First-principles data

crystal, space group, method, energy of mixing from BaCaSn and SrCaSn in the Pnma structure [meV/atom]
BaSr3Ca4Sn4, "Pm, No. 6", PBEsol, 2.153